The reaction Ru(tmm)(CO)3 → Ru(tmm)(CO)2* + CO* (Ru(tmm)(CO)3 = tricarbonyl(trimethylenemethane)ruthenium) at a full inhibitor layer of thiophene (bound by thiophene → C4H3S* + ½ H2; 4.7 per nm²), less one molecule per cell, on clean Cu(111) (in-plane cell area 1.48 nm²) was studied in optB88-vdW//r2SCAN+rVV10 (remark: not checked against measurements; from a constrained structure, not a true saddle; the inhibitors move aside, over an unknown barrier), where its transition-state energy (relative to the separated reactants) equals 1.58 eV, its activation barrier (from the adsorbed state) equals 2.46 eV and its shift of the transition-state energy by the inhibitor (inhibited less uninhibited surface, each at its best site) equals 1.62 eV.

The reaction Ru(dmbd)(CO)3 → Ru(dmbd)(CO)2* + CO (Ru(dmbd)(CO)3 = tricarbonyl(2,3-dimethylbutadiene)ruthenium) on bare amorphous Al2O3 (1.11 nm² cell, gas at 10 Pa) was studied in transition-state theory on HSE06-D3(BJ)//r2SCAN+rVV10 (remark: r2SCAN+rVV10 missed its lab check on sticking probabilities; one patch of a glass that a learned potential made), where its log10 of the net rate per site in s⁻¹, ignoring competing reactions (150 °C) equals -3.3, its log10 of the net rate per site in s⁻¹, ignoring competing reactions (250 °C) equals -3.0, its log10 of the net rate per site in s⁻¹, ignoring competing reactions (350 °C) equals -2.8 and its log10 of the net rate per site in s⁻¹, ignoring competing reactions (450 °C) equals -2.7.